tetragonal ordered TiSi<sub>0.5</sub>Sn<sub>0.5</sub> [I-4m2] by PBEsol => C<sub>13</sub> 50.88 GPa, C<sub>33</sub> 257.6 GPa, C<sub>44</sub> 57.56 GPa, direction-averaged ω<sub>p</sub> 4.002 eV, Drude ħω_p (ab-plane component) 3.865 eV, free-carrier plasma energy in the c direction 4.261 eV
orthorhombic LaZn<sub>4</sub>In [Cmmm], on the lattice of LaCu4In by r2SCAN => electrical resistivity at 300 K 15 uOhm cm
InHfZn [I4mm] by r2SCAN => density of states N(E) averaged over approximately E<sub>F</sub> ± 0.2 eV 0.469 states/eV per atom, Fermi velocity averaged over the Fermi surface 5.737 10⁵ m/s, direction-averaged ω<sub>p</sub> 5.052 eV, Drude ħω_p (ab-plane component) 5.735 eV, free-carrier plasma energy in the c direction 3.287 eV, ⟨ρλ⟩ (orientational average) 13.11 10⁻¹⁶ Ω m²
orthorhombic RhPt<sub>2</sub>Zn [Cmmm], -1.5% biaxial strain in the (001) plane by r2SCAN+SOC => calculated VBM–CBM gap 0.0 eV
hexagonal Zr<sub>4</sub>GeC<sub>2</sub>S [P-6m2] by r2SCAN => E<sub>form</sub> -1.3 eV/atom
cubic Zn<sub>2</sub>Si [Fm-3m], +2% biaxial strain in the (001) plane, other dimensions held by OFR2 => calculated VBM–CBM gap 0.0 eV
monoclinic Ba<sub>4</sub>Pb<sub>2</sub>BiAsSb<sub>2</sub> [Pm] by PET-MAD-S 1.6 (machine-learned potential) => frequency of the lowest Γ-point optical mode (negative values denote imaginary frequencies) 27.32 cm⁻¹
orthorhombic FeRuGa<sub>6</sub> [Pmn2<sub>1</sub>] by LDA (remark: doubtful: it includes the strain energy of another functional's geometry) => mixing enthalpy with respect to P42/mnm FeGa<sub>3</sub> and P42/mnm RuGa<sub>3</sub> 5.167 meV atom⁻¹
tetragonal FeIr<sub>3</sub> [P4/mmm], +2.4% biaxial strain in the (110) plane by PBEsol => mean atomic volume 14 Å3/atom
Y3Zr3Sb5As [Cm] by PBEsol => longitudinal wave velocity of the polycrystalline aggregate 4.574 km/s, transverse sound velocity v<sub>t</sub> of the polycrystalline aggregate 2.496 km/s, θ<sub>D</sub>^el 282.3 K
tetragonal HfV<sub>2</sub>Al<sub>4</sub> [I4/mmm], on the lattice of HfV2Ga4 by PET-OMAD-S (machine-learned potential) => frequency of the lowest Γ-point optical mode (negative values denote imaginary frequencies) 127.8 cm⁻¹
cubic ordered VW<sub>0.5</sub>Mo<sub>0.5</sub> [Fm-3m], at 3 GPa by v2-sregTM => density of states N(E) averaged over approximately E<sub>F</sub> ± 0.2 eV 0.763 states/eV per atom, Fermi velocity averaged over the Fermi surface 5.938 10⁵ m/s
Ga2O3 [Pbcn], +0.5% biaxial strain in the (010) plane by PBEsol (remark: without LO-TO splitting) => highest Γ-point phonon frequency 699 cm⁻¹; vs lab value: unstrained Ga2O3 (β, C2/m): highest zone-centre phonon = 766.7 cm⁻¹ (298 K, Ag(10), highest Raman-active mode)
orthorhombic ordered La<sub>2</sub>GaAl<sub>2</sub>Sn<sub>0.5</sub>Ge<sub>0.5</sub> [Imm2] by MACE-MPA-0 (machine-learned potential) => E<sub>form</sub> -0.6 eV/atom
ZrNb2WP4 [Pmm2], on the lattice of TaNb2WP4 by PBEsol => λ 0.192, electronic mean free path at T = 300 K 8.210 nm
rhombohedral Ta<sub>4</sub>Mo<sub>3</sub> [R-3m], on the lattice of V4Mo3 by PBEsol => ab-plane electron-phonon resistivity at 300 K 3.504 uOhm cm, c-axis resistivity due to electron-phonon scattering at 300 K 3.729 uOhm cm, λ 0.234, electronic mean free path at T = 300 K 20.09 nm
cubic boron monoarsenide [F-43m], +1.12% shear strain between [110] and [001] by r2SCAN0 => calculated lowest direct bandgap 4.694 eV; vs lab value: unstrained BAs (F-43m): smallest direct gap = 4.12 eV (298 K, ellipsometry)
NaFeO3 [R-3] by r2SCAN (remark: without LO-TO splitting) => highest Γ-point phonon frequency 674 cm⁻¹
cubic ScZrMn<sub>4</sub> [F-43m] by SevenNet-l3i5 (machine-learned potential) => Voigt–Reuss–Hill shear modulus 29.81 GPa, Young's modulus E in the Hill approximation 84.54 GPa, C<sub>11</sub> 190.2 GPa, C<sub>12</sub> 162.9 GPa, C<sub>44</sub> 49.95 GPa, ν<sub>VRH</sub> 0.418
TiAu5 [P-62m] by optB88-vdW (remark: doubtful: the average over energy may be far from the value at the Fermi level itself, and can even change the other way) => density of states N(E) averaged over approximately E<sub>F</sub> ± 0.2 eV 0.732 states/eV per atom
hexagonal CrGeN<sub>2</sub> [P6<sub>3</sub>/mmc] by PET-OMat-S (machine-learned potential) => mean atomic volume 10 Å3/atom
rhombohedral InBPSb [R3m] by HSE06 => calculated lowest direct bandgap 1.275 eV
trigonal Ga<sub>4</sub>In<sub>2</sub>PSb<sub>5</sub> [P3m1], -2.4% biaxial strain in the (11-20) plane by PBEsol (remark: without LO-TO splitting) => highest Γ-point phonon frequency 345 cm⁻¹
tetragonal InBSb<sub>2</sub> [P-4m2], +1% uniaxial strain along [100] by vdW-DF-cx => mean atomic volume 26 Å3/atom